DFT results

- AlB2N3 (space group No. 42), 3 GPa: r2SCAN+rVV10 distance from aluminum to the furthest atom in its first coordination sphere 1.791 Å, relative volume change -6.041 %
- ordered In0.5Al0.5N (space group No. 8), -0.75% uniaxial deformation along [010]: DFT (PBEsol) distance from aluminum to the furthest atom in its first coordination sphere 1.960 Å, mean transverse normal strain 0.207 %